[HSE06] theta-aluminium oxide (#12), hydrogen in an interstitial position adjacent to a gallium-on-aluminum substitution, charge 0, spin 1/2, on the Al site with 4 O at a mean 1.77 Å, about C1 symmetry, nucleus: O with 3 Al at 1.77 to 1.88 Å, 2.22 Å from the atom with the most spin (remark: this charge is never the stable one): oxygen-17 hyperfine interaction tensor eigenvalue closest to zero = -31.8 MHz, ¹⁷O principal hyperfine coupling constant (middle by magnitude) = -31.9 MHz, ¹⁷O principal hyperfine coupling constant (largest in magnitude) = -52.2 MHz, core contribution to the ¹⁷O Fermi contact term = 4.75 MHz
[HSE06] ferroelectric orthorhombic hafnium dioxide, nitrogen-on-oxygen substitution adjacent to a magnesium-on-hafnium substitution, charge +2, spin 1/2, on the O site with 3 Hf at a mean 2.10 Å, about C1 symmetry, nucleus: O with 1 N at 1.36 Å, 2 Hf at 2.24 to 2.39 Å and 1 Mg at 2.36 Å, 1.36 Å from the atom with the most spin (remark: the electron may be partly the host's own): oxygen-17 hyperfine interaction tensor eigenvalue closest to zero = 4.73 MHz, ¹⁷O principal hyperfine coupling constant (middle by magnitude) = 6.88 MHz, ¹⁷O principal hyperfine coupling constant (largest in magnitude) = -67.4 MHz, core contribution to the ¹⁷O Fermi contact term = 17.8 MHz
[HSE06] hafnium zirconate (HfZrO₄) (#7), titanium-on-hafnium substitution adjacent to an aluminum-on-hafnium substitution, polar orthorhombic phase, Hf and Zr in alternate (001) planes, charge -2, spin 1/2, about C1 symmetry, nucleus: O with 2 Zr at 2.09 to 2.22 Å, 1 Al at 2.10 Å and 1 Ti at 2.12 Å, 2.12 Å from the atom with the most spin: oxygen-17 hyperfine interaction tensor eigenvalue closest to zero = -1.79 MHz, ¹⁷O principal hyperfine coupling constant (middle by magnitude) = 4.26 MHz, ¹⁷O principal hyperfine coupling constant (largest in magnitude) = 4.78 MHz, core contribution to the ¹⁷O Fermi contact term = 0.47 MHz
[HSE06] B1 magnesium monoxide, oxygen monovacancy adjacent to a lithium-on-magnesium substitution, charge 0, spin 1/2, about C4v symmetry, nucleus: O with 6 Mg at 2.09 to 2.13 Å, 3.67 Å from the atom with the most spin, mean of 4 alike: oxygen-17 hyperfine interaction tensor eigenvalue closest to zero = -12.5 MHz, ¹⁷O principal hyperfine coupling constant (middle by magnitude) = -12.5 MHz, ¹⁷O principal hyperfine coupling constant (largest in magnitude) = -21.0 MHz, core contribution to the ¹⁷O Fermi contact term = 1.98 MHz
[HSE06] hafnium(IV) silicate (HfSiO₄) (#141), hydrogen in an interstitial position adjacent to a boron-on-silicon substitution, charge -1, spin 1/2, about C1 symmetry, nucleus: O with 1 Si at 1.65 Å and 2 Hf at 2.08 to 2.26 Å, 2.81 Å from the atom with the most spin (remark: this charge is never the stable one): oxygen-17 hyperfine interaction tensor eigenvalue closest to zero = -38.5 MHz, ¹⁷O principal hyperfine coupling constant (middle by magnitude) = -38.6 MHz, ¹⁷O principal hyperfine coupling constant (largest in magnitude) = -60.1 MHz, core contribution to the ¹⁷O Fermi contact term = 4.98 MHz
[HSE06] monoclinic ZrO2 (P21/c), Pt on Zr's site, charge +2, spin 1, about C1 symmetry, nucleus: O with 1 Pt at 1.96 Å and 2 Zr at 2.36 to 2.42 Å, with the most spin (remark: a lower, rearranged state exists): oxygen-17 hyperfine interaction tensor eigenvalue closest to zero = 28.3 MHz, ¹⁷O principal hyperfine coupling constant (middle by magnitude) = 32.0 MHz, ¹⁷O principal hyperfine coupling constant (largest in magnitude) = -144 MHz, core contribution to the ¹⁷O Fermi contact term = 50.8 MHz
[HSE06] α-quartz GeO2 (P3121), S on O's site, charge +1, spin 1/2, about C1 symmetry, nucleus: O with 2 Ge at 1.74 to 1.75 Å, 3.39 Å from the atom with the most spin (remark: a lower, rearranged state exists): oxygen-17 hyperfine interaction tensor eigenvalue closest to zero = -2.65 MHz, ¹⁷O principal hyperfine coupling constant (middle by magnitude) = -2.70 MHz, ¹⁷O principal hyperfine coupling constant (largest in magnitude) = -8.24 MHz, core contribution to the ¹⁷O Fermi contact term = 1.31 MHz
[HSE06] low quartz (silicon(IV) oxide), lithium in an interstitial position adjacent to a hafnium-on-silicon substitution, charge 0, spin 1/2, about C2 symmetry, nucleus: O with 1 Si at 1.60 Å and 1 Hf at 1.94 Å, 1.94 Å from the atom with the most spin, mean of 2 alike (remark: this charge is never the stable one): oxygen-17 hyperfine interaction tensor eigenvalue closest to zero = -3.86 MHz, ¹⁷O principal hyperfine coupling constant (middle by magnitude) = -5.99 MHz, ¹⁷O principal hyperfine coupling constant (largest in magnitude) = -8.20 MHz, core contribution to the ¹⁷O Fermi contact term = -0.19 MHz
[HSE06] A-type lanthanum(III) oxide, zirconium-on-lanthanum substitution adjacent to an aluminum-on-lanthanum substitution, charge 0, spin 1/2, about Cs symmetry, nucleus: O with 1 Zr at 2.05 Å and 3 La at 2.40 to 2.46 Å, 2.05 Å from the atom with the most spin, mean of 2 alike (remark: this charge is never the stable one): oxygen-17 hyperfine interaction tensor eigenvalue closest to zero = 1.73 MHz, ¹⁷O principal hyperfine coupling constant (middle by magnitude) = 2.01 MHz, ¹⁷O principal hyperfine coupling constant (largest in magnitude) = -11.3 MHz, core contribution to the ¹⁷O Fermi contact term = 2.50 MHz
[HSE06] zirconium(IV) silicate (ZrSiO₄) (#141), nitrogen-on-oxygen substitution adjacent to a nitrogen-on-oxygen substitution, charge -1, spin 1/2, about C1 symmetry, nucleus: O with 1 Si at 1.62 Å and 2 Zr at 2.21 to 2.24 Å, 2.87 Å from the atom with the most spin (remark: this charge is never the stable one): oxygen-17 hyperfine interaction tensor eigenvalue closest to zero = -5.32 MHz, ¹⁷O principal hyperfine coupling constant (middle by magnitude) = -5.42 MHz, ¹⁷O principal hyperfine coupling constant (largest in magnitude) = -13.5 MHz, core contribution to the ¹⁷O Fermi contact term = 1.93 MHz
[HSE06] B4 zinc monoxide, hydrogen in an interstitial position adjacent to a silver-on-zinc substitution, charge +1, spin 1/2, about Cs symmetry, nucleus: O with 4 Zn at 1.96 to 2.04 Å, 3.09 Å from the atom with the most spin (remark: sensitive to the k-mesh): oxygen-17 hyperfine interaction tensor eigenvalue closest to zero = -6.40 MHz, ¹⁷O principal hyperfine coupling constant (middle by magnitude) = -6.47 MHz, ¹⁷O principal hyperfine coupling constant (largest in magnitude) = -13.0 MHz, core contribution to the ¹⁷O Fermi contact term = 1.56 MHz